DFT-PBE predicts that In replacing Zn in ordered Mg0.6Zn0.4O in Immm (1/10 substitution) has a substitution energy of 1.8 eV.
DFT-PBEsol gives PtNi(10-10) in R-3m (3.8 Å slab) a density of states within about 0.2 eV of the Fermi level of 1.798 states/eV per atom, a spin polarisation near the Fermi level of -51.27 % and a largest spin moment on one atom of 0.906 μB.
DFT-PBEsol predicts that a film, in (110) orientation, of GeSe2 (germanium diselenide) (roughly 7 Å in thickness, outermost Se sites occupied by S) has a density of states at the Fermi level of 0.347 states/eV per atom.
DFT-PBE gives Si replacing Sb in ordered GaP0.5As0.25Sb0.25 in R3m (1/4 substitution) (remark: doubtful: the moment doesn't fit the electron count, so bands are partly filled on this k-mesh) a calculated gap between filled and empty levels of 0.000 eV.
DFT-PBEsol gives a neutral Zr antisite on the Ti site (site 2 of 2) in ordered Zr0.25Ti0.75O2 in Cmmm (pure-element reservoirs, 24-atom supercell) a formation energy of -0.8 eV.
PET-OMat-S (machine-learned potential) predicts that ordered Si0.5Sn0.25Ge0.25 in P-4m2 has a volume of 25 Å³/atom.
DFT-PBE gives rhombohedral bismuth(11-20) (9.2 Å slab) a surface energy of 0.3 J/m2. Experiment gives Bi (phase not stated) a mean surface energy of 0.5 J/m² (513 K).
r2SCAN+rVV10 predicts that ilmenite-type lithium niobate(0001) (4.7 Å slab) has a calculated band gap of 4.5 eV. Experimentally, bulk LiNbO3 (ferroelectric, R3c) has an optical gap of 3.78 eV (direct, optical absorption).
PW91 predicts that CdZnTe2 in I-42d (remark: doubtful: it includes the strain energy of another functional's geometry) has a formation energy of -0.5 eV/atom.
DFT-PBE gives AlGaInAs3(11-20) in P3m1 (6.2 Å slab) an ionization energy of 5.1 eV.
SCAN predicts that Au replacing Ca in MgCaF4 in I41md (1/4 substitution) has a net spin moment of the cell of 1 μB and a largest spin moment on one atom of 0.681 μB.
DFT (LDA) predicts that a neutral S vacancy (next to 2 Nb and 1 W) in a sheet of NbWReS6 (27-atom cell) has an electron affinity of 4.8 eV.
PBE+D3(BJ) gives Sn replacing Zn in ordered Mg0.5Zn0.5O in P-4m2 (1/8 substitution) (remark: doubtful: it includes the strain energy of another functional's geometry) a substitution energy of 1.7 eV.
PET-OMat-S (machine-learned potential) predicts that Cu4AgRh3 in P3m1 has a shear modulus (Hill average) of 63.50 GPa, a Young's modulus (Hill average) of 168.5 GPa, an elastic constant C11 of 277.5 GPa, an elastic constant C12 of 130.1 GPa, an elastic constant C13 of 99.05 GPa and an elastic constant C33 of 253.9 GPa.
SevenNet-l3i5+D3(BJ) (machine-learned potential) gives a neutral vacancy on the As sublattice (site 2 of 4) in In3As2Sb in P3m1 (pure-element reservoirs, 36-atom supercell) a formation energy of 1.9 eV.
DFT-PBE predicts that a film, in (11-20) orientation, of SbAs (antimony arsenide) (roughly 10 Å in thickness, outermost Sb sites occupied by Bi) has a work function of 4.2 eV.